## tetragonal ordered InP0.25As0.75 (P-4m2)
PBEsol results
energy of formation: -0.19 eV/atom